rev-vdW-DF2 predicts that the reaction Al(CH3)2Cl* → Al(CH3)2* + Cl* on Al-terminated γ-TiAl(110) precovered with 6.6 I per nm² (simulation cell of 1.37 nm² in the surface plane) (remark: the surface itself rearranges; the layer rearranges into a higher form than its reference, and a lower one may exist; may include a further rebuilding of the surface) has an aluminum-chlorine distance in the activated complex (bond being broken) of 2.74 Å, a ν_imag of the transition state (magnitude, slab frozen) of 52 1/cm, a net Bader charge of the adsorbate at the transition state of -0.11 e and a ZPE correction to Ea,fwd of 0.00 eV.
rev-vdW-DF2 gives the reaction Al(C2H5)2Cl* → Al(C2H5)2* + Cl* on Al/Cu-terminated θ-CuAl2(101) an aluminum-chlorine distance in the activated complex (bond being broken) of 3.22 Å, a ν_imag of the transition state (magnitude, slab frozen) of 54 1/cm, a net Bader charge of the adsorbate at the transition state of -0.30 e and a ZPE correction to Ea,fwd of -0.01 eV.
rev-vdW-DF2 gives Cl loss from adsorbed Al(CH₃)₂Cl to give Al(CH₃)₂* and Cl* on the Al/Sc termination of Al₃Sc(111) after preadsorption of 5.2 I atoms nm⁻² (simulation cell of 1.16 nm² in the surface plane) (remark: the saddle has no imaginary mode on a rigid slab) an aluminum-chlorine distance in the activated complex (bond being broken) of 3.35 Å, a net Bader charge of the adsorbate at the transition state of -0.11 e and a ZPE correction to Ea,fwd of -0.01 eV.
rev-vdW-DF2 gives Cl loss from adsorbed Al(CH₃)₂Cl to give Al(CH₃)₂* and Cl* on the Al/Rh termination of RhAl(110) after preadsorption of 11.9 F atoms nm⁻² (simulation cell of 1.01 nm² in the surface plane) (remark: the layer has a lower arrangement that the search missed; the surface itself rearranges; may include a further rebuilding of the surface) an aluminum-chlorine distance in the activated complex (bond being broken) of 2.82 Å, a ν_imag of the transition state (magnitude, slab frozen) of 94 1/cm, a net Bader charge of the adsorbate at the transition state of 0.33 e and a ZPE correction to Ea,fwd of -0.04 eV.